Simulation summary

With MACE-MPA-0 (machine-learned potential), we obtain for rhombohedral CuPd₃Ni₄ in R3̄m an elastic stiffness c44 of 65.92 GPa, a highest Γ-point phonon frequency of the simulation cell of 274.0 cm-1, a ΔE_mix vs. R3̄m PdNi and R3̄m CuNi of 0.866 meV/atom, a ν_VRH of 0.314, a longitudinal sound speed in the polycrystalline material of 5.207 km/s and a shear sound speed (polycrystalline) of 2.713 km/s.
Calculations on BaSnN in P42/mmc with MACE-MPA-0 (machine-learned potential) yield an elastic stiffness c44 of 23.16 GPa, a ν_VRH of 0.255, a longitudinal sound speed in the polycrystalline material of 3.428 km/s, a shear sound speed (polycrystalline) of 1.966 km/s and a Debye temperature from elastic constants of 223.9 K.
With PET-OMAD-S+D3(BJ) (machine-learned potential), we obtain for rhombohedral ScAlSb₂S₆ in R3m (remark: doubtful: the cell is unstable against strain in DFT) an elastic stiffness c44 of 20.80 GPa and a ν_VRH of 0.301.
Calculations on tetragonal Bi₃O₄I in P4/mmm with SevenNet-0 (machine-learned potential) yield an elastic stiffness c44 of 11.44 GPa, a ν_VRH of 0.306, a longitudinal sound speed in the polycrystalline material of 3.029 km/s, a shear sound speed (polycrystalline) of 1.602 km/s and a Debye temperature from elastic constants of 196.9 K.
Calculations on tetragonal Hg₂SSe in I4̄2d with Stillinger-Weber (force field) yield an elastic stiffness c44 of 25.84 GPa, a ν_VRH of 0.340, a longitudinal sound speed in the polycrystalline material of 3.313 km/s, a shear sound speed (polycrystalline) of 1.632 km/s and a Debye temperature from elastic constants of 182.8 K.
Calculations on tetragonal Zr₄AgZn₃ in P4/mmm with PET-OMat-S (machine-learned potential) yield an elastic stiffness c44 of 61.31 GPa, a ν_VRH of 0.352, a longitudinal sound speed in the polycrystalline material of 4.506 km/s, a shear sound speed (polycrystalline) of 2.151 km/s and a Debye temperature from elastic constants of 269.7 K.
Calculations on tetragonal Ba₄AsP in P4/mmm with MACE-MPA-0 (machine-learned potential) yield an elastic stiffness c44 of 4.82 GPa, a ν_VRH of 0.360, a longitudinal sound speed in the polycrystalline material of 2.922 km/s, a shear sound speed (polycrystalline) of 1.368 km/s and a Debye temperature from elastic constants of 134.8 K.
With PET-OMat-S (machine-learned potential), we obtain for tetragonal ScHfZnIn in P4mm an elastic stiffness c44 of 61.74 GPa, a ν_VRH of 0.331, a longitudinal sound speed in the polycrystalline material of 3.908 km/s, a shear sound speed (polycrystalline) of 1.963 km/s and a Debye temperature from elastic constants of 240.5 K.
Calculations on cubic LiHfRhPb in F4̄3m with DFT (PBEsol) yield an elastic stiffness c44 of 80.24 GPa, a ν_VRH of 0.304, a longitudinal sound speed in the polycrystalline material of 4.141 km/s, a shear sound speed (polycrystalline) of 2.197 km/s and a Debye temperature from elastic constants of 285.6 K.
With MACE-MPA-0+D3(BJ) (machine-learned potential), we obtain for trigonal SrCa₂Se₃ in P3̄m1 an elastic stiffness c44 of 41.25 GPa, a ν_VRH of 0.236, a longitudinal sound speed in the polycrystalline material of 4.839 km/s, a shear sound speed (polycrystalline) of 2.844 km/s and a Debye temperature from elastic constants of 312.7 K.
Calculations on Bi4S4ICl3 in P3m1 with HSE06+D3(BJ) yield an elastic stiffness c44 of 10.28 GPa, a highest Γ-point phonon frequency of the simulation cell of 272.9 cm-1, a ΔE_mix vs. P3m1 BiSCl and P3m1 BiSI of 7.187 meV/atom and a ν_VRH of 0.278.
With PET-OMat-S+D3(BJ) (machine-learned potential), we obtain for CaNa2S2 in P-3m1 an elastic stiffness c44 of 30.20 GPa, a ν_VRH of 0.253, a longitudinal sound speed in the polycrystalline material of 5.810 km/s, a shear sound speed (polycrystalline) of 3.342 km/s and a Debye temperature from elastic constants of 394.6 K.